DFT results

a shorted capacitor of polar (Pca21) Hf0.5Zr0.5O2 (001) between O-ended IrO2(100) electrodes, 8 cation planes thick, ordered alloy, rutile IrO2 strained to fit the film, abrupt single-domain model, polarization counted from cubic fluorite, with 1/2 N added for each outermost cation at its top interface, polarized toward the top interface, at the interface that the polarization points away from by r2SCAN+rVV10 (remark: not checked against measurements; the film reconstructed here) -> areal density of O(film)–Ir(electrode) contacts 7.6 per nm², minimum O(film)–Ir(electrode) interatomic distance d_min 1.85 Å, avg. contact length, film O to electrode Ir 1.93 Å, areal density of Zr(film)–O(electrode) contacts 5.0 per nm², minimum Zr(film)–O(electrode) interatomic distance d_min 2.16 Å, avg. contact length, film Zr to electrode O 2.37 Å